- gaseous NbO(NH2)3⁻, doublet, anion of: triamidooxoniobium: ωB97X-D3(BJ) maximum N-Nb-O angle 114 deg
- 5-fold site on the GaF₃(01-12) surface, reaction Ga* + 3 F* + 2 Ga(NMe2)3(g) → Ga vacancy + 3 GaF(NMe2)2(g) at a top Ga atom (originally bonded to 5 F), 2.01 nm^2 surface supercell: ωB97M-V//r2SCAN+rVV10 (remark: r2SCAN+rVV10 missed its lab check on which materials etch) ΔE_rxn per atom removed (overall reaction) 3.87 eV
- fluorine at the (11-21)[1-100] symmetric tilt grain boundary in hcp ruthenium, Ru-site substitution at the site of greatest compression, GB area per solute 0.84 nm²: r²SCAN (remark: this method missed its lab check) impurity segregation energy with respect to the substitutional position in bulk Ru (negative = attractive) -0.35 eV
- Ga₂O₃ with an amorphous structure, Ga atom (bonded to 5 O; 3.99 Å from the defect) at interstitial H (charge -1; as H on metal; nearest metals Ga at 1.6 Å, Ga at 2.5 Å, Ga at 2.6 Å, Ga at 2.8 Å and Ga at 3.7 Å): LAK on r2SCAN geometries (remark: such values missed their lab check; a learned potential made the glass; usually not the lowest form at this charge; includes a lasting rearrangement of the glass) nuclear quadrupole coupling constant C_Q of ⁷¹Ga -11.7 MHz
- F-terminated α-cristobalite SiO₂(101) (4.9 F nm⁻²), etch step (*O)3SiF + H(g) → (*O)2SiHF + *O• (H• breaking the Si-O back bond, from the Si side), supercell cross-section 1.63 nm²: HSE06-D3(BJ)//r2SCAN+rVV10 with a CCSD(T) cluster correction (remark: this method missed its lab check on barriers; a lower path may exist; semilocal DFT tends to lower or remove radicals' barriers; the saddle may be that of another motion) E_act (adsorbed reactants → TS) 2.04 eV, saddle-point energy relative to the separated-reactant asymptote 2.03 eV, reverse barrier 0.02 eV, overall Ea (max. rise from any state to a later state) 2.04 eV
- amorphous InGaZnO4 of low density (4.75 g/cm³), Ga atom (neighbours O at 1.84, 1.86, 1.91 and 1.94 Å; nearest metal Ga at 2.81 Å; 3.99 Å from the defect) at an O vacancy (charge +1; the missing O was bonded to 1 Ga and 2 Zn; nearest metals Ga at 1.8 Å, Zn at 2.6 Å, Zn at 2.8 Å, In at 3.0 Å and Ga at 3.7 Å): HSE06 on r2SCAN geometries (remark: not checked against measurements; a learned potential made the glass; this method's Ga and In couplings were 30 to 70% too small in two measured radicals; the isotropic part lacks core polarization; this form is never the stable one in HSE06) Fermi contact term of the ⁶⁹Ga nucleus 33.6 MHz, smallest-magnitude principal component of the ⁶⁹Ga HFC tensor 32.2 MHz, ⁶⁹Ga hyperfine principal value (intermediate in magnitude) 33.3 MHz, ⁶⁹Ga HFC tensor principal value of greatest magnitude 35.2 MHz
- Si (Fd-3m), ordered alloy with Sn on 1 of 32 Si sites, neutral Si31Sn cell of symmetry I-43m, in shear on (111) along [11-2], other stresses relaxed: r²SCAN shear force per unit deformed area at 21% shear strain 7.75 GPa, shear force per unit deformed area at 24.5% shear strain 8.16 GPa, shear force per unit deformed area at 28% shear strain 8.55 GPa, shear force per unit deformed area at 31.5% shear strain 8.70 GPa, shear force per unit deformed area at 35% shear strain 8.53 GPa, shear force per unit deformed area at 38.5% shear strain 8.58 GPa
- atomic F adsorbed on bare tetragonal SrTiO3(001), TiO2-ended, coverage of 0.83 × 10¹⁴ cm⁻²: HSE06-D3//r2SCAN+rVV10 (remark: not checked against measurements; the program warned about an electronic state; a self-trapped state could be lower; the gap nearly closes, so it's sensitive to the cell and method; the real surface's reconstruction is left out) electronic adsorption energy ΔE_ads, exothermic negative -2.62 eV, Ead referenced to 0.5 F₂ -1.85 eV
- sandwich of m-phase HfO₂(010) between tungsten (110) slabs (oxygen content raised by 5.6 atoms per nm²), O atom (bonded to 2 Hf at 1.99 Å with an angle of 109°; 2.0 Å from the defect's centre; 1.8 Å into the monoclinic HfO2(010) from the electrode's outer plane) at a W vacancy (in the electrode's outer plane) in a stack: r2SCAN ΔSCF (remark: atoms' shifts narrowly missed their lab check; one small model of the interface; the shift's zero is unsure by a few tenths of an eV) ΔEB(O 1s) with respect to the mean EB 3 to 5.5 Å from the metal in monoclinic HfO₂(010) without the defect -0.84 eV
- PbHfO₃ perovskite, unstressed R3c structure, pseudo-cubic axes ordered a ≤ b ≤ c: PBEsol on r2SCAN+rVV10 geometries (remark: not checked against measurements) mean Pb Born charge Z* parallel to a 3.53 e, mean Pb BEC along b 3.53 e, mean lead Born dynamical charge along c 3.53 e, mean Hf Born charge Z* parallel to a 5.65 e, mean Hf BEC along b 5.65 e, mean hafnium Born dynamical charge along c 5.65 e
- cubic BAs (F-43m), F on As's site, neutral, F relaxed off the site, 1e20 defects/cm³: HSE06 (partly with r2SCAN force constants) + T-matrix and Boltzmann transport (remark: the same calculation in r2SCAN missed its lab check; from a small supercell, whose images affect the defect strongly) avg. phonon-defect scattering rate (ΔIFC only, f = 1.5 THz) 3.2 ns⁻¹, avg. phonon-defect scattering rate (ΔIFC only, f = 2 THz) 300 ns⁻¹, avg. phonon-defect scattering rate (ΔIFC only, f = 3 THz) 39 ns⁻¹, avg. phonon-defect scattering rate (ΔIFC only, f = 4 THz) 100 ns⁻¹, avg. phonon-defect scattering rate (ΔIFC only, f = 6 THz) 83 ns⁻¹, avg. phonon-defect scattering rate (ΔIFC only, f = 8 THz) 88 ns⁻¹
- XeF₂ adsorbate on 4H-SiC(0001) with a complete Si–OH termination layer, intact molecule, surface coverage 1.02 nm^-2: r2SCAN+rVV10 (remark: an idealized termination) sum of the net atomic Bader charges over the adsorbate 0.00 e, VL shift upon adsorption -0.04 eV
- amorphous Si3N4 with 4.3 NH2 and 4.3 NH per nm², reaction N-H* + Mo(NMe2)4 → N-Mo(NMe2)3* + HNMe2 (Mo(NMe2)4 = tetrakis(dimethylamido)molybdenum) at a full inhibitor layer of acetic acid (bound by AcOH + NH2* → C2H3O2* + NH3; 4.3 per nm²), less one molecule per cell,, 1.16 nm² cell, gas at 10 Pa: transition-state theory on optB88-vdW//r2SCAN+rVV10 (remark: not checked against measurements; its edge-sharing tetrahedra may be unusually reactive; one patch of a glass that a learned potential made; the slab has a lower form; with estimated vibrations) activation energy for reaction out of the adsorbed state from the Arrhenius equation at 250 °C 1.63 eV, log10 of the rate constant from the adsorbed state in s⁻¹ at 250 °C -5.9, log10 of the fraction of impinging molecules that react at 250 °C -15.7
- the reaction MoO2I* → MoO2* + I* on Mo(321): optB88-vdW//rev-vdW-DF2 (remark: this method puts whole depositions too far uphill) ΔE_rxn (species adsorbed separately) -0.94 eV
- amorphous In-Ga-Zn oxide (In:Ga:Zn = 2:2:1), O atom (of a hydroxyl; neighbours Ga at 1.87 Å (which has 4 O), Ga at 2.05 Å (5 O); H at 0.997 Å; 1.0 Å from the defect) at interstitial H (charge +1; as a hydroxyl; nearest metals Ga at 2.2 Å, Ga at 2.5 Å, Ga at 2.7 Å, In at 2.8 Å and Ga at 3.3 Å): LAK ΔSCF on r2SCAN geometries (remark: a learned potential made the glass; without the cell's charged background, about 0.2 eV higher per unit of positive charge) O 1s core-level shift (CLS) from the mean O binding energy in the pristine film 1.41 eV
- orthorhombic Co₃B (Pnma, No. 62): r2SCAN+rVV10//rev-vdW-DF2 (remark: not checked against measurements) formation energy from the elements -0.14 eV per atom
- amorphous Al₂O₃ with 7.2 OH per 100 Å² of surface, Mo(CO)6 adsorbed on a full inhibitor layer of isopropanol (bound by iPrOH + OH* → C3H7O* + H2O; 3.6 per nm²), simulation cell cross-section 1.11 nm²: transition-state theory on HSE06-D3(BJ)//r2SCAN+rVV10 (remark: not checked against measurements; one patch of a glass that a learned potential made; the slab has a lower form; with estimated vibrations) Ea(molecular desorption, 250 °C) in the Arrhenius rate law 0.37 eV, log10 of the first-order rate constant for molecular desorption in s⁻¹ at 150 °C 12.0, log10 of the first-order rate constant for molecular desorption in s⁻¹ at 250 °C 12.9
- orthorhombic TiSi₂ (Fddd, No. 70), free-standing (001) slab, 0.64 nm thick,, a < b < c setting, 3 atomic planes, ordered O adatoms on the top face, coverage 5.1 nm⁻²: RPBE on rescaled r2SCAN geometries (remark: not checked against measurements) surface binding energy per adsorbed O atom with respect to ½ O₂ (negative if favourable, not ZPE-corrected) -3.30 eV
- Dy2O3 (Ia-3), N on O's site: DD-RSH-CAM minimum N–O interatomic distance in charge state +3 1.23 Å, distance of the N atom from the lattice site, charge +3 1.16 Å, minimum N–O interatomic distance in charge state +2 1.37 Å, distance of the N atom from the lattice site, charge +2 0.97 Å, minimum N–Dy interatomic distance in charge state 0 2.29 Å, distance of the N atom from the lattice site, charge 0 0.09 Å
- the gas-phase dissociative ionization e⁻ + SnF(NH2)3 → Sn(NH2)3 + F⁺ + 2 e⁻: PBE0-D3(BJ)//ωB97X-D3(BJ) (remark: not checked against measurements) 0 K thermochemical limit for the reaction 22.26 eV
- amorphous-phase HfO₂, reaction Hf-O + NH3 → Hf-NH2 + H-O of one molecule with one Hf-O bond, at one 1.92 Å bond picked for a low transition state and for a low product, with the attacked Hf bonded to 7 O, and the leaving O to 2 Hf at an angle of 113° to the bond, at the transition state: r2SCAN+rVV10 (remark: a learned potential made the glass; other bonds change too; the attacked bond doesn't fully break) imaginary frequency (rest of the glass fixed) 220 cm-1, separation between the Hf under attack and the departing O 2.04 Å, distance between the attacked Hf and the N of the molecule 2.70 Å, interatomic distance between the reacting molecule's N and the migrating H 1.47 Å, distance of the transferred hydrogen atom from the leaving oxygen atom 1.04 Å
- splitting of adsorbed CHNH₂ into adsorbed CHNH and one hydrogen adatom on the silicon-terminated (210) face of TiSi (axis lengths b < c < a): r2SCAN+rVV10//rev-vdW-DF2 (remark: the same calculation in rev-vdW-DF2 missed its lab check) reaction barrier measured from the adsorbed reactant 1.36 eV
- Ta-site Au in amorphous Ta₅₀N₃₂O₁₈, unweighted average over sites: PBEsol on r2SCAN geometries (remark: not checked against measurements; a learned potential made the glass) substitutional energy with respect to bulk gold and bulk tantalum 1.99 eV
- diffusion of the Si self-interstitial along the Σ11 (113)[1-10] symmetric tilt grain boundary in fluorite NiSi2: GGA-PBEsol (remark: not checked against measurements; the defect's lowest form includes an antisite, and might come apart) minimum migration barrier over directions, relative to the bulk value 0.37 eV, migration barrier in the easiest direction minus the bulk's, plus the segregation energy -2.69 eV
- tetragonal P42/nmc HfO₂ with Si substituting 6.25% of the cations, Hf₃₀Si₂O₆₄ SQS supercell, one configuration, matched to the polar phase's (111) plane at +1% biaxial strain, own lowest-energy orientation: r2SCAN+rVV10 (remark: the tetragonal cell is distorted, and is tetragonal only on average) mean Born dynamical charge of Si 3.81 e, mean Born dynamical charge of Hf 5.20 e, mean Born dynamical charge of O -2.55 e
- polar tetragonal (P4mm) KNbO₃(001) slab between the (001) faces of two short-circuited silver electrodes, 17 cation planes thick, ending in KO, fcc Ag strained to fit the film, abrupt single-domain model, planes counted from the interface that the polarization points away from: r2SCAN+rVV10 (remark: not checked against measurements) average cation Bader charge in cation layer 1 0.80 e, average cation Bader charge in cation layer 2 2.85 e, average cation Bader charge in cation layer 3 0.83 e, average cation Bader charge in cation layer 4 2.87 e, average cation Bader charge in cation layer 5 0.83 e, average cation Bader charge in cation layer 6 2.87 e
- BHOH/W(110): rev-vdW-DF2 smallest bond length between B of the adsorbate and W of the surface 2.21 Å, smallest bond length between H of the adsorbate and W of the surface 1.84 Å, boron–hydrogen bond length in the adsorbate 1.35 Å, boron–oxygen bond length in the adsorbate 1.37 Å, oxygen–hydrogen bond length in the adsorbate 0.97 Å
- gas-phase reaction Mn(dmae)2 → Mn(dmae) + dmae, dmae: 2-dimethylaminoethoxo: r2SCAN-D4//PBE0-D3(BJ) (remark: not checked against measurements; the functionals disagree widely) bond dissociation enthalpy (BDE) at 298 K 386.0 kJ mol⁻¹
- gas-phase reaction SiH2(NHtBu)2 → SiH(NHtBu)2 + H: PBE0-D3(BJ) bond dissociation enthalpy (BDE) at 298 K 370.4 kJ mol⁻¹, ΔS(298 K, 1 bar) for the reaction 123 J/(mol K)
- the gas-phase reaction RuCl → Ru + Cl: PBE0-D3(BJ) (remark: not checked against measurements; spin-orbit coupling is treated only roughly) bond dissociation enthalpy (BDE) at 298 K 346.4 kJ mol⁻¹, ΔS(298 K, 1 bar) for the reaction 101 J/(mol K)
- the gas-phase addition MoO2F2 + HCl → MoO(OH)ClF2: transition-state theory with Eckart tunneling on ωB97M-V//ωB97X-D3(BJ) (remark: not checked against measurements; part of the path wasn't followed, so the barrier may be higher; may be far slower at low pressure) log10 of the high-pressure-limit rate constant (cm³ molecule⁻¹ s⁻¹) at 100 °C -21.1, log10 of the high-pressure-limit rate constant (cm³ molecule⁻¹ s⁻¹) at 200 °C -19.5, log10 of the high-pressure-limit rate constant (cm³ molecule⁻¹ s⁻¹) at 300 °C -18.4, log10 of the high-pressure-limit rate constant (cm³ molecule⁻¹ s⁻¹) at 400 °C -17.6
- neutral H atom interacting with a neutral Cu atom in vacuum, energies in the center-of-mass system, collision at zero impact parameter, lowest state found: scalar-relativistic ωB97M-V (remark: not checked against measurements) distance of closest approach at 1000 eV 0.1584 Å, distance of closest approach at 3000 eV 0.0796 Å